When a (0001)-cut slab of Gd2O3 (~12 Å thick) is calculated with r2SCAN+D3(BJ)-ATM, the EA is 1.93 eV.

When bulk TlI (Cmcm) is measured, the band gap is 2.79 eV. When a 2D slab of yellow TlI (2 monolayers) is calculated with HSE06@PBE, the theoretical E_g is 2.90 eV.

Experiment gives MnS (α, Fm-3m) a formation enthalpy of -51.2 kcal/mol, or -1.11 eV/atom (298 K). When MnS in Fm-3m is calculated with SevenNet-0 (machine-learned potential) (remark: not the ground state), the heat of formation is -0.50 eV atom⁻¹.

When bulk BP (F-43m) is measured, the band gap is 2.0 eV (298 K). We ran LDA on a 2D slab of BP in P6_3/mmc, hexagonal (3 monolayers) (remark: doubtful: the gap is so narrow that the bands may be crossed or inverted) and found that its theoretical E_g is 0.02 eV.

When Nb6AsP5 in C2, monoclinic is calculated with PBE, the a is 4.765 Å, the lattice parameter b is 11.48 Å and the c-axis length is 7.520 Å.

When Cd3ZnS3Se in Cm, monoclinic is calculated with PET-OMAD-S (machine-learned potential), the heat of formation is -0.64 eV atom⁻¹.

When SnTiGeSiO8 in P1, triclinic is calculated with r2SCAN (remark: doubtful: the cell and its end members may not have kept one structure), the ΔE_mix vs. C2 Sn2GeSiO8 and C2 Ti2GeSiO8 is 5.100 meV/atom.

We ran rev-vdW-DF2 on a 2D slab of Ge2Sc2Se5 in P-3m1, trigonal (2 monolayers) and found that its mean distance to the closest neighbouring atom is 2.717 Å, its thickness between the outermost atoms is 28.75 Å and its average spacing between adjacent layers is 15.95 Å.

We ran PBEsol+SOC on the (001) surface plane of rock-salt AlAs (13.1 Å thick film) (remark: doubtful) and found that its density of states N(E) averaged over approximately E_F ± 0.2 eV is 0.406 states/eV per atom.

We ran PBEsol on the (110) surface of AlScGaN3 in I4mm (8.6 Å film) and found that its E_surf is 1.06 J/m².

When the (001) surface of rutile MgF2 in P42/mnm (6.2 Å film) is calculated with WC, the EA is 2.02 eV.

We ran PBE on the (11-20) surface plane of ordered AlAs0.5Sb0.5 in R3m, rhombohedral (10.6 Å thick film) and found that its EA is 4.41 eV.

We ran PBE on Sb substituting for Si (site 4 of 5) in TiSiC2 in Cm (20% Sb) (remark: doubtful: the moment doesn't fit the electron count, so bands are partly filled on this k-mesh) and found that its total spin moment per cell is 0.759 Bohr magnetons and its max. atomic spin moment m_s is 0.145 Bohr magnetons.

When a P_Se center in MoSe2 in P6_3/mmc, hexagonal (doped with 6.25% phosphorus and biaxially strained by -3% in the (0001) plane) is calculated with PBE+D3(BJ), the a is 3.180 Å, the c-axis length is 12.63 Å, the average bond length at the dopant site (3 nearest neighbors) is 2.391 Å and the relative change in volume per atom is -1.834 %.

When the (11-20) surface of Be3CdS3Se in R3m (9.0 Å film) is calculated with r2SCAN, the EA is 3.37 eV.

When the (001) surface plane of MnP-type IrSi in Pnma, orthorhombic (9.4 Å thick film) is calculated with PBE, the theoretical E_g is 0.00 eV.

We ran PBE on a Li_Nb⁰ center (site 2 of 2) in Nb2LiNaO6 in R3, rhombohedral (40-atom supercell) and found that its average outward breathing displacement of the defect's nearest neighbours is 0.038 Å and its maximum host-atom displacement is 0.335 Å.

When SnTiSe4 in P2/m, monoclinic is calculated with PBE+D3(BJ), the heat of formation is -0.68 eV atom⁻¹.

We ran HSE06@PBE on the (001) surface plane of NbYO4 in P2/c, monoclinic (8.0 Å thick film) and found that its EA is 2.88 eV.

We ran PBE on Au2Pb in Fd-3m and found that its theoretical energy of the lowest unoccupied state relative to the highest occupied state is 0.000 eV.

We ran PBEsol on Cd2Pb5SnSe2Te6 in Fmmm, orthorhombic and found that its average distance from Sn to its 6 nearest neighbors is 3.142 Å.

We ran r2SCAN on the (110) surface plane of antifluorite Li2Se (17.0 Å thick film) and found that its mean distance to the closest neighbouring atom is 2.556 Å, its height difference between the highest and lowest nuclei in the film is 14.79 Å and its smallest interatomic separation is 2.498 Å.

When Al8YTb in Imm2, orthorhombic is calculated with r2SCAN, the heat of formation is -0.37 eV atom⁻¹.

We ran PBE on a neutral O vacancy in Ba2NaOsO6 in Fm-3m (30-atom cell) (remark: doubtful) and found that its density of states N(E) averaged over approximately E_F ± 0.4 eV is 0.374 states/eV per atom, its spin polarization near E_F is 63.51 % and its total spin moment per cell is 4.972 Bohr magnetons.